DFT results

r2SCAN meta-GGA run on Sc2MnRu5B2 (P4/mbm) finished: field gradient Vzz (Sc) = 2.39 ×10²¹ V/m², field gradient's asymmetry (Sc) = 0.93, quadrupole coupling size (Sc) = 12.7 MHz, highest NQR line (Sc) = 2.47 MHz, field gradient Vzz (Mn) = -2.33 ×10²¹ V/m², field gradient's asymmetry (Mn) = 0.00
r2SCAN meta-GGA run on EuPdPtAl2 (P4/nmm) finished: field gradient Vzz (Eu) = 5.32 ×10²¹ V/m², field gradient's asymmetry (Eu) = 0.05, quadrupole coupling size (Eu) = 116 MHz, highest NQR line (Eu) = 34.8 MHz, field gradient Vzz (Pd) = 7.45 ×10²¹ V/m², field gradient's asymmetry (Pd) = 0.12
r2SCAN+rVV10 run on BiSnPt2Ba (P2_1/m, monoclinic) finished: field gradient Vzz (Ba) = 3.36 ×10²¹ V/m², field gradient's asymmetry (Ba) = 0.44, quadrupole coupling size (Ba) = 19.2 MHz, highest NQR line (Ba) = 9.90 MHz, field gradient Vzz (Sn) = -8.39 ×10²¹ V/m², field gradient's asymmetry (Sn) = 0.58
r2SCAN meta-GGA run on NpPbRbO6 (Imma, orthorhombic) finished: field gradient Vzz (Np) = -38.7 ×10²¹ V/m², field gradient's asymmetry (Np) = 0.18
r2SCAN+rVV10 run on NbCrS5 (P2_1/m, monoclinic) finished: field gradient Vzz (Cr) = 1.53 ×10²¹ V/m², field gradient's asymmetry (Cr) = 0.26, quadrupole coupling size (Cr) = 5.54 MHz, highest NQR line (Cr) = 2.80 MHz, field gradient Vzz (Nb) = 3.05 ×10²¹ V/m², field gradient's asymmetry (Nb) = 0.28
r2SCAN meta-GGA run on SnBi2SrO6 (R3, rhombohedral) finished: field gradient Vzz (Sr) = 7.57 ×10²¹ V/m², field gradient's asymmetry (Sr) = 0.00, quadrupole coupling size (Sr) = 55.9 MHz, highest NQR line (Sr) = 9.31 MHz, field gradient Vzz (Sn) = 3.54 ×10²¹ V/m², field gradient's asymmetry (Sn) = 0.00
r2SCAN+U+rVV10 run on KCuMnBr5 (C2/c) finished: field gradient Vzz (K) = 1.57 ×10²¹ V/m², field gradient's asymmetry (K) = 0.09, quadrupole coupling size (K) = 2.29 MHz, highest NQR line (K) = 1.15 MHz, field gradient Vzz (Cu) = -12.5 ×10²¹ V/m², field gradient's asymmetry (Cu) = 0.01
r2SCAN meta-GGA run on Al4CuPd3Sr2 (P-4m2, tetragonal) finished: field gradient Vzz (Sr) = 1.84 ×10²¹ V/m², field gradient's asymmetry (Sr) = 0.07, quadrupole coupling size (Sr) = 13.6 MHz, highest NQR line (Sr) = 2.26 MHz, field gradient Vzz (Cu) = 3.70 ×10²¹ V/m², field gradient's asymmetry (Cu) = 0.00
r2SCAN meta-GGA run on SrLa2Ag6 (P6/mmm) finished: field gradient Vzz (Sr) = 2.66 ×10²¹ V/m², field gradient's asymmetry (Sr) = 0.00, quadrupole coupling size (Sr) = 19.6 MHz, highest NQR line (Sr) = 3.27 MHz, field gradient Vzz (La) = 1.81 ×10²¹ V/m², field gradient's asymmetry (La) = 0.00
r2SCAN meta-GGA run on CuIr2Rh (C2/m, monoclinic) finished: field gradient Vzz (Rh) = -6.49 ×10²¹ V/m², field gradient's asymmetry (Rh) = 0.93, field gradient Vzz (Cu) = -0.86 ×10²¹ V/m², field gradient's asymmetry (Cu) = 0.42, quadrupole coupling size (Cu) = 4.55 MHz, highest NQR line (Cu) = 2.34 MHz
r2SCAN meta-GGA run on Ag2YbSi2 (I4/mmm, tetragonal) finished: field gradient Vzz (Ag) = -2.51 ×10²¹ V/m², field gradient's asymmetry (Ag) = 0.00, field gradient Vzz (Si) = -0.07 ×10²¹ V/m², field gradient's asymmetry (Si) = 0.00
r2SCAN+rVV10 run on C14H12N2O4 (P-1, triclinic) finished: field gradient Vzz (N) = -7.49 ×10²¹ V/m², field gradient's asymmetry (N) = 0.23, quadrupole coupling size (N) = 3.70 MHz, highest NQR line (N) = 2.98 MHz